Calculated properties

Within r2SCAN+rVV10, an Au-on-Ge substitution (AuGe) in CaIrO3-type magnesium metagermanate (1 in 6) is found to have a substitution energy of 6.6 eV.
A (100) surface slab of Zn₂Mg₂Ca₃ (about 11 Å thick (on the ordered crystal's own axes)) was studied in HISS, where its density of states within about 0.2 eV of the Fermi level equals 0.614 states/eV per atom.
Within PBEsol, an Ir-on-Sr substitution (IrSr) in cubic perovskite strontium ferrate(IV) (1 in 8) is found to have a substitution energy of 8.4 eV.
a (010)-oriented Na₃SbCo₂O₆ surface [C2/m] (9.1 Å film) was studied in r²SCAN, where its magnetic moment equals 0.5 μB/atom.
Within r2SCANh, Ba3SrCu4O6 [P1] is found to have a calculated band gap of 3.1 eV.
Within r2SCAN+SOC, the (100) surface of LaCu2P2 [I4/mmm] (11.6 Å film) is found to have a work function of 3.9 eV.
Within HSE06, a (110)-oriented Rh₂TaMg surface [P4/mmm] (8.6 Å film) is found to have a density of states within about 0.2 eV of the Fermi level of 0.451 states/eV per atom.
Within PBEsol, arsenic pentasulfide [Fdd2] is found to have a static dielectric constant of 10.
Within LDA, ZnMgS₂ [Pnma] is found to have a calculated smallest direct gap of 2.143 eV.
In experiments on SiO2 (amorphous), the ionisation energy is 9.4 eV. Within revTPSS, a (100)-oriented rutile-type silica surface (4.2 Å film) is found to have an ionization potential of 8.9 eV.
Mn4OsSi [P2/m] was studied in PBEsol (remark: doubtful: it relaxed to a cell whose proportions differ from the given one's by over 8%), where its volume equals 12 Å³/atom.
NiPd₃Fe₄ [I4/mmm] was studied in PBEsol+DMFT, where its calculated band gap equals 0.0 eV.
Cu₃Ni₄ [I4/mmm] was studied in r2SCAN+rVV10, where its magnetic moment equals 0.4 μB/atom.
Within PET-OMAD-S (machine-learned potential), a W-on-Nb substitution (WNb) (site 2 of 2) in Ti₂Si₃Nb₂C₇ [Cm] (1 in 6) is found to have a substitution energy of 0.7 eV.
Within HSE06, BaSrSn2Se4 [P2/m] is found to have a calculated widest gap near the Fermi level of 1.577 eV and a calculated gap between filled and empty levels of 1.577 eV.
Within r²SCAN, a neutral Cu vacancy (VCu) (site 3 of 5) in Cu₅RuTi₆ [P4mm] (48-atom cell, from the pure elements) is found to have a formation energy of 1.4 eV.